{"compound": "CaMg2In8", "space_group": "C2/m", "method": "r²SCAN", "E_form [eV atom⁻¹]": -0.18}
{"compound": "quadruple perovskite PrCu3Mn4O12", "space_group": "Im-3, no. 204", "method": "r2SCAN+U", "E_form [eV atom⁻¹]": -1.84}